film of Hf(10-10) [P6₃/mmc] on C(111) [Fd-3m], coincidence cell 2; r2SCAN+rVV10 with HSE06 band edges (remark: this method failed a lab check: a barrier's change between two metals on one substrate); electron barrier: 4.19 eV; hole barrier: 1.12 eV
KF(100) [Fm-3m]/BaZnF₄(110) [Cmc2₁] heterostructure; r2SCAN+rVV10 with HSE06 band edges; valence offset (film less substrate): -0.682 eV; conduction offset (film less substrate): 0.552 eV
Ni₃Be₂Zn₂ (I4/mmm); r2SCAN meta-GGA; energy of formation: -0.3 eV per atom
PbI₂(0001) [P6₃mc] [4H polytype]/BaTe₃(100) [P-42₁m] heterostructure, coincidence cell 2; r2SCAN+rVV10 with HSE06 band edges; valence offset (film less substrate): -0.925 eV; conduction offset (film less substrate): -0.109 eV
CsK₂YNb₂O₈ (P-3); r2SCAN meta-GGA; bulk modulus: 45 GPa
CdO(100) [Fm-3m]/SrTiO₃(100) [Pm-3m] heterostructure; r2SCAN+rVV10 with HSE06 band edges; valence offset (film less substrate): 0.00128 eV; conduction offset (film less substrate): -2.46 eV
F-43m ZnSe(110) on P21/c LaTaO4(001), fit 2; r2SCAN+rVV10 with HSE06 band edges; valence offset (film less substrate): 2.51 eV; conduction offset (film less substrate): -0.144 eV
Rh(001)/Al₂O₃(0001) (corundum type) interface; r2SCAN+rVV10; spacing: 2.08 Å
P-3m1 SnSe2(0001) on I41/amd ScPO4(100); r2SCAN+rVV10; work of separation: 0.274 J/m²; shortest distance across: 3.12 Å; interface dipole: 0.0355 eV
Fm-3m LiCl(100) on I-42d CuBSe2(101), fit 2; r2SCAN+rVV10 with HSE06 band edges; valence offset (film less substrate): -3.69 eV; conduction offset (film less substrate): 1.86 eV
Cu(001) on TeO2(101) (paratellurite structure); r2SCAN+rVV10 (remark: this method failed a lab check: a work of adhesion's change between two substrates); work of separation: 0.850 J/m²; work of adhesion (at most twice the metal's surface energy): 0.853 J/m²; contact angle: 125 degrees
Ti₄Tc₂O (Fd-3m); r2SCAN meta-GGA; shear modulus: 88 GPa; Young's modulus: 230 GPa